First-principles data

compound, space group, system, theory, remark, surface energy γ [J/m²]
ZrTa5C6, #12, "(100) surface, 9.6 Å film", DFT (PBE), -, 3.40
CoFe, #65, "(010) surface, 6.0 Å film", DFT-LDA, doubtful: it includes the strain energy of another functional's geometry, 2.87